With harmonic transition-state theory on rev-vdW-DF2, we obtain for MoOCl3(a) → MoOCl2(a) + Cl(a) on the Mo(111) facet (remark: this method missed its lab check on barriers; it probably has a faster way to split; no saddle, as the path falls straight to the products; a reactant or product has no intact minimum; further bonds break past the saddle) a log10 of the reverse reaction rate per site in s⁻¹ at unit coverages and 300 °C of 4.0.
With r2SCAN+rVV10, we obtain for bis(cyclopentadienyl)dihydridomolybdenum adsorbed on amorphous WO3 with 4.1 OH per nm² (a model of tungsten's native oxide) (1.46 nm² cell) (remark: one patch of a glass that a learned potential made) a change in the cell's dipole moment on adsorption (positive if its positive end points outward) of 0.86 e Å, a vibrational zero-point term in the adsorption energy of 0.06 eV and an entropy change upon adsorption within the harmonic approximation, T = 250 °C, p = 1 bar of -184 J/(mol K).
With ωB97M-V/SMD//B3LYP-D4, we obtain for the first transition state (TS1) in the aqueous reaction of Cl⁻ with WO2(OH)-OWO2OH (WO3 model cluster, W-O scission) (3 further explicit waters, etchant at 1 mol/L, a path on which the metal first binds the new group; at this point: W-Cl forms) a WBI(W–O_leaving) of 0.85, an IAO partial charge of the central W of 2.10 e, a partial charge on the leaving oxygen from intrinsic atomic orbital analysis of -0.83 e and a Wiberg bond index of the forming W–Cl bond of 0.10.
Calculations on the reaction Si-C + HCl → Si-Cl + H-C of one molecule with one Si-C bond in a-SiCN:H (39 at.% H, Si36N22C28H54) (at one 1.89 Å bond picked for a low transition state and for a low product, with the attacked Si bonded to 1 H, 1 N and 2 C, and the leaving C to 1 H and 3 Si at angles of 90°, 110° and 146° to the bond) with transition-state theory on r2SCAN+rVV10 (remark: not checked against measurements; the glass is a bond-switching model; the highest of 2 saddles; no tunnelling or back reaction) yield a common logarithm of the preexponential factor A in s⁻¹ (T = 900 °C, zero-point contribution included) of 11.8.
Calculations on Si(CH3)3Cl/Cu2O(111) (clean surface) (coverage 0.81 per nm², reacted: split into SiC3H9 (on Cu and O) and Cl (on Cu), 1 Si-Cl bond opened) with rev-vdW-DF2//r2SCAN+rVV10 (remark: not checked against measurements; other products may be lower) yield an energy change on reactive adsorption of the gas-phase molecule (negative if exothermic) of -1.64 eV.
With harmonic transition-state theory on RPBE//rev-vdW-DF2, we obtain for the reaction SiHF* → SiF* + H* on Si/Ti-terminated C54-TiSi2(131) (axes a < b < c) a lg(k_fwd/s⁻¹) at 200 °C of 9.6, a lg(k_fwd/s⁻¹) at 300 °C of 10.3, a lg(k_fwd/s⁻¹) at 400 °C of 10.8 and a log10 of the reverse reaction rate per site in s⁻¹ at unit coverages and 300 °C of 11.5.
With r2SCAN on r2SCAN+rVV10 geometries, we obtain for the reaction Si-C + HF → Si-F + H-C of one molecule with one Si-C bond in OSG (SiCOH) with a Si-CH2-Si to Si-O-Si ratio of 1:3 (Si32C16O48H32 cell) (scission of a representative 1.85 Å bond, with 2 O and 2 C around the attacked silicon and 2 H and 2 Si around the leaving carbon, whose other bonds lie 105°, 109° and 118° from it) (remark: not checked against measurements; the glass is a bond-switching model) a relative energy ΔE of the reactant complex (free gas + empty glass = 0) of -0.41 eV.
Calculations on monoclinic ZrO2, space group P21/c, with Si substituted on 6.25% of the cation sublattice (polar-phase (001) in-plane lattice, ε_∥ = 0%, this phase in its lowest-energy epitaxial orientation, single quasirandom Zr30Si2O64 supercell) with r2SCAN+rVV10 yield a Si effective coordination number of 4.0, a mean bond length of silicon atoms of 1.662 Å, a Zr effective coordination number of 6.5, a mean bond length of zirconium atoms of 2.136 Å, an O effective coordination number of 3.1 and a mean bond length of oxygen atoms of 2.079 Å.
Calculations on a Zn atom (bonded to 4 O; 3.27 Å from the defect) at interstitial H (charge -1; as a hydroxyl; nearest metals In at 2.3 Å, Zn at 2.4 Å, Zn at 2.6 Å, In at 2.7 Å and Zn at 2.7 Å) in amorphous indium-zinc oxide (1:3 In:Zn) with r²SCAN (remark: such values missed their lab check; a learned potential made the glass; it may ionize in a larger cell; metals trap two of the electrons, and in HSE06 such forms are almost never as stable as charge +1) yield a ⁶⁷Zn C_Q of -14.3 MHz and an EFG asymmetry parameter η of 0.85.
With ωB97X-D3(BJ), we obtain for the product-side complex on the gas-phase ligand-exchange pathway from AlH(CH3)2 + Al(C2H5)3 to Al(C2H5)(CH3)2 + AlH(C2H5)2 (spin singlet) an Al–H distance (bond broken in the reaction) of 1.74 Å, a Mayer bond order of the Al–H bond broken in the reaction of 0.45, an Al–C distance (bond broken in the reaction) of 3.74 Å, a Mayer bond order of the Al–C bond broken in the reaction of 0.00, a d(Al–C) for the bond formed by the reaction of 1.97 Å and a Mayer bond order of the new Al–C bond made by the reaction of 1.06.
With r²SCAN, we obtain for an O atom (bonded to 2 In and 2 Zn; 3.37 Å from the defect) at an O vacancy (charge 0; the missing O was bonded to 2 In and 2 Zn; nearest metals In at 1.5 Å, Zn at 1.9 Å, In at 2.6 Å, Zn at 3.0 Å and Zn at 3.0 Å) in amorphous In-Zn oxide (In:Zn = 1:2) (remark: such values missed their lab check; a learned potential made the glass) a ¹⁷O quadrupolar coupling constant C_Q of 2.49 MHz and an EFG asymmetry parameter η of 0.86.
With HSE06 on r2SCAN geometries, we obtain for heavily boron-doped β-Ga2O3 (C2/m) with dopants occupying 8.33% of the gallium sites (3.2×10²¹ atoms/cm³) (r2SCAN cell dimensions of the dopant-free crystal, periodic neutral dopants on 4-coordinate sites with O ligands, spin-orbit effects excluded) (remark: not checked against measurements) a VBM energy of the doped crystal relative to the pristine VBM, after alignment at the host cores of -0.024 eV, a band-unfolding weight of the VBM state of 77 %, a boron character of the valence band edge of 0.0 %, a doping-induced conduction band edge shift (aligned at the host cores) of 0.134 eV, an unfolded weight at the conduction band edge E_c of 94 % and a fraction of the conduction band edge state on boron of 1.0 %.
With r2SCAN+rVV10, we obtain for polar orthorhombic (Pca21) Hf0.5Zr0.5O2 with Y on 6.25% of the cation sites and compensating vacancies on 1.56% of the O sites (Hf15Zr15Y2O63 SQS (one configuration), (111) film strained biaxially by +1%, collective polarization reversal, o-t-o path) (remark: not checked against measurements) a barrier height for polarization switching of 43.5 meV per formula unit, an energy offset of the reversed-polarization state from the starting state, without dopant migration of 14.0 meV per formula unit, a ½ΔP on switching, c-axis component of 46.6 μC cm⁻² and an out-of-plane spontaneous polarisation of 26.8 μC cm⁻².
Calculations on P2 on Al/Sc-terminated Al3Sc(111) with RPBE//rev-vdW-DF2 (remark: the same calculation in rev-vdW-DF2 missed its lab check) yield a formation energy relative to PH3(g) and H2(g) of -1.29 eV.
Calculations on the reaction Pt(MeCp)(CH2)(CH3)2* → Pt(MeCp)(CH3)2* + CH2* on Si-terminated PtSi(011) (axes b < a < c) with harmonic transition-state theory on RPBE//rev-vdW-DF2 (remark: the barrier may be far too high, as the path may not begin at the reactant's lowest pose) yield a lg(k_fwd/s⁻¹) at 200 °C of 3.6, a lg(k_fwd/s⁻¹) at 300 °C of 5.4, a lg(k_fwd/s⁻¹) at 400 °C of 6.6 and a log10 of the reverse reaction rate per site in s⁻¹ at unit coverages and 300 °C of 2.9.
With GGA-PBEsol, we obtain for off-center substitutional P at the Ta site in TaSi2 (P6222, no. 180) (remark: not checked against measurements) an E_f − E_f,min for P sites, Ta-rich limit bounded by zero native defect formation energy of 6.20 eV, an E_f − E_f,min for P sites, Si-rich limit bounded by zero native defect formation energy of 0.00 eV and an E_f − E_f,min for P sites at mid-range chemical potentials of 3.09 eV.
With HSE06, we obtain for a N interstitial (N_{i}) in bixbyite In2O3 (charge 0, spin 1/2, about C1 symmetry, nucleus: O with 4 In at 2.13 to 2.24 Å, 2.88 Å from the atom with the most spin) an integrated p spin density inside the atomic PAW sphere of 0.014 electrons.
Calculations on one impact of a neutral 75 eV Ar atom on free monolayer of h-BN (incident along the normal, aimed at a point 0.1 Å from the highest B atom, on a line that passes 0.10 Å from B at the top and 1.38 Å from N at the top, slab at 0 K) with r2SCAN+rVV10 on r2SCAN geometries (remark: not checked against measurements; one trajectory, not a mean) yield an energy of the relaxed post-impact slab and all outgoing species at rest, relative to the initial slab plus the isolated projectile of 16.35 eV.
With LAK + Boltzmann transport with a constant mean free path, we obtain for LaRu3B2 (P6/mmm, no. 191) (r2SCAN lattice parameters and atomic positions) (remark: the same calculation in r2SCAN missed its lab check) an ordinary R_H at 295 K (H ∥ a, low-field limit, negative if electron-like) of 0.810 ×10⁻¹⁰ m³/C, a low-field ordinary Hall coefficient R_H at 295 K for B ∥ c of 0.517 ×10⁻¹⁰ m³/C and an ordinary Hall effect (OHE) coefficient averaged over orientations at 295 K (weak field, negative for electrons) of 0.712 ×10⁻¹⁰ m³/C.
With ωB97M-V/SMD//B3LYP-D4 with 12 explicit outer waters, we obtain for the [WO(OH)3(H2O)2] species in an aqueous medium (octahedral, spin multiplicity 2) an average net IAO charge on all outer waters combined of 0.08 e.
Calculations on dichlorodimethylsilane adsorbed on bare Ru(0001) surface (supercell area of 1.01 nm²) with transition-state theory on r2SCAN+rVV10 yield an Arrhenius parameter E_a of molecular desorption at 250 °C of 0.81 eV, a log10 of the pre-exponential factor for molecular desorption in s⁻¹ at 250 °C of 16.3, a lg(k_des/s⁻¹), molecular desorption, T = 150 °C of 6.7, a lg(k_des/s⁻¹), molecular desorption, T = 250 °C of 8.5, a lg(k_des/s⁻¹), molecular desorption, T = 350 °C of 9.7 and a lg(k_des/s⁻¹), molecular desorption, T = 450 °C of 10.6.
With HSE06 on r2SCAN geometries, we obtain for a Ga atom (neighbours O at 1.86, 1.86, 1.89 and 1.99 Å; nearest metal Ga at 3.05 Å; 3.23 Å from the defect) at an O vacancy (charge +1; the missing O was bonded to 3 Ga; nearest metals Ga at 1.6 Å, Ga at 1.9 Å, Ga at 2.1 Å, Zn at 3.2 Å and Ga at 3.2 Å) in amorphous gallium-zinc oxide (2:1 Ga:Zn) (remark: a learned potential made the glass; this form is never the stable one in HSE06) a s-orbital spin population in the atom's PAW sphere of 0.003 electrons, a p component of the local spin magnetization in the PAW sphere of 0.003 electrons and a n_d↑ − n_d↓ in the atom's PAW sphere of 0.001 electrons.
Calculations on the third transition state in the aqueous cleavage of the Si-N bond of Si(NHSiH3)(OH)2-NHSiH3 (a cluster model of silicon nitride) by F⁻ (3 further explicit waters, etchant at 1 mol/L, associative path; at this point: Si-N breaks and H transfer) with ωB97M-V/SMD//B3LYP-D4 yield a WBI(Si–N_leaving) of 0.33, an IAO partial charge of the central Si of 1.82 e and a partial charge on the leaving nitrogen from intrinsic atomic orbital analysis of -0.94 e.
Calculations on the gas-phase dissociative electron attachment e⁻ + SnCl3(OEt) → SnCl3⁻ + OEt with r2SCAN-D4//ωB97X-D3(BJ) (remark: not checked against measurements; a structure keeps a stray imaginary mode) yield an E_th (thermochemical, 0 K) of -1.18 eV.
Calculations on the Σ29 (423)[11-2] symmetric tilt grain boundary in CsCl-type RhAl with r²SCAN (remark: not checked against measurements) yield a grain boundary energy per unit area of 1.609 J/m² and a V_exc per unit area of 0.40 Å.
With transition-state theory on rev-vdW-DF2//r2SCAN+rVV10, we obtain for the reaction pyrrole → NC4H4* + H* (by N-H scission) on bare Cu(111) surface (0.88 nm² supercell, gas pressure 10 Pa) (remark: this method missed its lab check on sticking probabilities; assumes that the H is carried off) a log10 of the net turnover frequency in s⁻¹ at 150 °C, neglecting competing reactions of -4.4, a log10 of the net turnover frequency in s⁻¹ at 250 °C, neglecting competing reactions of -3.4, a log10 of the net turnover frequency in s⁻¹ at 350 °C, neglecting competing reactions of -2.7 and a log10 of the net turnover frequency in s⁻¹ at 450 °C, neglecting competing reactions of -2.2.
With B2GP-PLYP-D3(BJ)//ωB97X-D3(BJ), we obtain for gaseous NbF5(OH2) (name: aquapentafluoroniobium) (remark: not checked against measurements; an electronic state is unsure) a first vertical ionization energy of 14.41 eV.
With transition-state theory on r2SCAN+rVV10, we obtain for the reaction Ge2H6(g) → GeH3* + GeH3* (dissociative adsorption) at neighbouring atoms of two dimers in one row (bare Si and bare Si) on otherwise H-terminated Si(001)-(2×1) (surface supercell of 2.36 nm²) (remark: this method missed its lab check on barriers; a lower path may exist) a log10 k_ads→TS (k in s⁻¹) at 800 °C of 9.5 and a log10 k_ads→TS (k in s⁻¹) at 1000 °C of 9.8.
Calculations on an O atom (bonded to 1 In, 1 Ga and 1 Zn; 3.92 Å from the defect) at an O vacancy (charge 0; the missing O was bonded to 2 In, 1 Ga and 1 Zn; nearest metals In at 1.7 Å, Zn at 1.9 Å, In at 2.5 Å, Ga at 2.6 Å and Zn at 3.5 Å) in amorphous indium gallium zinc oxide with an atomic ratio of In:Ga:Zn = 4:2:3 with r²SCAN (remark: not checked against measurements; a learned potential made the glass; it may ionize in a larger cell; with the core hole its sign may differ) yield an O 1s XPS binding energy shift (initial-state approximation) referenced to the mean of all O sites in the defect-free film of -0.07 eV and an O 1s binding energy shift in the initial-state approximation, relative to the same atom without the defect of -0.02 eV.
With LAK on r2SCAN geometries, we obtain for the O atom (of those within 4 Å) whose 1s level changes most at an O vacancy (charge 0) in amorphous indium gallium zinc oxide with an atomic ratio of In:Ga:Zn = 2:1:1 (remark: such values missed their lab check; a learned potential made the glass; some sites may ionize in a larger cell; some sites include a lasting rearrangement of the glass) an unsigned ¹⁷O QCC (C_Q), avg. of the 4 O(2 In, 1 Zn) sites of 4.19 MHz.
Calculations on an isolated system of one neutral zirconium atom and one neutral rhodium atom (lowest electronic state found, unrestricted calculation) with scalar-relativistic r2SCAN yield a number of unpaired electrons (n_α − n_β) at r = 0.3 Å of 3, a number of unpaired electrons (n_α − n_β) at r = 0.35 Å of 1, a number of unpaired electrons (n_α − n_β) at r = 0.45 Å of 3, a number of unpaired electrons (n_α − n_β) at r = 0.5 Å of 3, a number of unpaired electrons (n_α − n_β) at r = 0.6 Å of 3 and a number of unpaired electrons (n_α − n_β) at r = 0.7 Å of 3.
Calculations on the transition state of the gas-phase silylation Ni(CH2CHCH2)Cp + Si2H6 → Ni(SiH3)Cp + SiH3CH2CHCH2 (singlet-state reaction) with ωB97X-D3(BJ) yield a r(Ni–C) for the bond being broken of 2.08 Å, a breaking-bond Ni-C MBO of 0.42, a length of the breaking Si–Si bond of 3.11 Å, a Mayer bond order of the breaking Si-Si bond of 0.11, an incipient Ni–Si bond distance of 2.22 Å and a Mayer bond order of the developing nickel–silicon bond of 0.80.